[HISS] CuP4 [P21/c], (010) slab, d_slab = 9.7 Å (remark: doubtful): density of states within about 0.2 eV of the Fermi energy = 0.262 states/eV per atom
[HSE06] TiV5, (110) surface slab, parent-cubic {211} orientation, thickness of about 14 Å, with replacement of the outermost vanadium by niobium: density of states within about 0.2 eV of the Fermi energy = 0.958 states/eV per atom
[PBEsol] Hf2IrSi2, (100) surface slab, roughly 8 angstroms thick, using the ordered phase's crystallographic axes: density of states within about 0.2 eV of the Fermi energy = 0.715 states/eV per atom
[r2SCAN+SOC] La2Pd6Sn [P-3m1], (10-10) surface, 9.9 Å film (remark: doubtful): density of states within about 0.2 eV of the Fermi energy = 0.583 states/eV per atom
[HSE06] SrCaRhGa [R3m], (11-20) slab, d_slab = 4.3 Å (remark: doubtful): density of states within about 0.2 eV of the Fermi energy = 0.513 states/eV per atom
[PBEsol] CoSn2 [I4/mcm], (100) slab, d_slab = 12.6 Å: density of states within about 0.2 eV of the Fermi energy = 0.695 states/eV per atom
[HSE06] Pt5Ag6, (100) film, about 9 Å thick ({211} on the underlying cubic axes), with Ni for the outermost Pt: density of states within about 0.2 eV of the Fermi energy = 0.285 states/eV per atom, spin polarization P close to the Fermi level = 0.10 %, largest local spin magnetic moment μ_spin = 1.020 μ_B
[BEEF-vdW] TaW5Mo [Fmm2]: density of states within about 0.2 eV of the Fermi energy = 0.417 states/eV per atom
[r2SCAN] RuCo2CuAl4 [I4/mmm], (100) slab, d_slab = 5.9 Å: density of states within about 0.2 eV of the Fermi energy = 0.467 states/eV per atom, spin polarization P close to the Fermi level = -5.20 %, largest local spin magnetic moment μ_spin = 1.242 μ_B
[HSE06] VRu3Si2 [P4/mmm], (110) surface, 8.2 Å film: density of states within about 0.2 eV of the Fermi energy = 0.179 states/eV per atom, spin polarization P close to the Fermi level = -12.54 %
[HSE06] VW3Cr4 [P4/mmm], (110) surface, 10.5 Å film: density of states within about 0.2 eV of the Fermi energy = 0.561 states/eV per atom
[HSE06] TaNb2Mo3 [P4/mmm]: density of states within about 0.2 eV of the Fermi energy = 0.560 states/eV per atom